First-principles data

compound  system  method  E_HOMO − E_vac of the slab before reaction [eV]  energy of the lowest unoccupied state of the initial slab, referenced to vacuum [eV]  top of the slab's occupied states relative to vacuum at the end of the step, with any evolved gas removed [eV]  vacuum-aligned lowest unoccupied level of the product slab, free of gaseous products [eV]
(0001)-oriented α-quartz (SiO2) with 9.7 × 10¹⁴ geminal surface hydroxyls per cm²  etch step (*O)SiF3 + CH2F2(g) → *OCH2F + SiF4(g) (CH2F2 breaking the last Si-O back bond; once the site has reacted with 1 HF), lateral cell size: 1.44 nm²  r2SCAN+rVV10  -8.18  -1.93  -8.03  -1.74